1. densified form of amorphous SiO₂, one CH4 molecule, most stable location in one simulation box, center-to-nearest-atom distance in undisturbed glass: 2.45 Å, shortest contact: H···O 2.18 Å: r²SCAN on r²SCAN+rVV10 geometries (remark: not checked against measurements; the glass is a bond-switching model) incorporation energy relative to the isolated gas species (negative if bound) 0.73 eV
2. AlZr (space group Cmcm, no. 63), exactly stoichiometric: PBEsol + transition-state theory with r²SCAN vibrations (remark: the same calculation in r2SCAN missed its lab check on diffusion in compounds; a lower path may exist) Ea of the net-transport (non-tracer) diffusivity of Zr along b at 300 °C 4.41 eV, base-10 logarithm of the net-transport diffusion coefficient of zirconium along [010], as distinct from its tracer value, in cm²/s at 100 °C -59.7, base-10 logarithm of the net-transport diffusion coefficient of zirconium along [010], as distinct from its tracer value, in cm²/s at 300 °C -38.9, base-10 logarithm of the net-transport diffusion coefficient of zirconium along [010], as distinct from its tracer value, in cm²/s at 400 °C -33.2
3. zinc-blende BN, Ru interstitial: HSE06 (remark: a lower state may be missing; less sure for a partly filled d or f shell; a charge may not be stable; the host's gap may be too narrow; this method missed its lab check) (2+/+) double donor level above the valence band 3.63 eV, (2+/+) double donor level below the conduction band 2.16 eV
4. diamond cubic Si, complex formed by As at a substitutional site and the N interstitial, charge 0, Cs symmetry, local vibrational mode: the 2nd highest of 3: RPBE at r²SCAN's lattice harmonic vibrational frequency (64-site supercell, single k-point) 651 cm⁻¹